Calculated properties

Ba1 S1 Sr1 Te1 in R3m; PET-MAD-S 1.6 (machine-learned potential); bulk modulus K: 40 GPa
Cl6 Mo1 Na1 in R3̄; DFT-LDA; cell volume per atom: 22.2 Å³/atom
Fe1 Pt2 Sb1 in I4/mmm; DFT (PBEsol); calculated density: 15.10 g/cm³; avg. NN distance rNN: 2.767 Å; cell parameter a: 3.913 Å; unit-cell parameter c: 8.156 Å; mean Pt-site bond distance (CN = 12): 2.806 Å
Ba1 Cl6 Rh1 in R3̄m; MS0; electronic DOS in a window of about ±0.2 eV centered on the Fermi energy: 0.483 states/eV per atom; spin polarization near EF: -94.76 %; maximum site-projected spin moment: 0.493 Bohr magnetons
KBaSeBr in P4/mmm; DFT (PBEsol) (remark: without LO-TO splitting); highest phonon wavenumber at q = 0 (without LO–TO splitting): 128 cm-1
Cd1 Ga2 S3 Se1 in P1; r2SCAN meta-GGA; static dielectric constant ε0: 9.0
Ga1 In3 in Pm3̄m, keeping the Mg₃Ga lattice; DFT-LDA (remark: without LO-TO splitting); highest phonon wavenumber at q = 0 (without LO–TO splitting): 176 cm-1
Cd2 Hg1 S2 Se1 in Imm2; Stillinger-Weber (force field) (remark: without LO-TO splitting); highest phonon wavenumber at q = 0 (without LO–TO splitting): 368 cm-1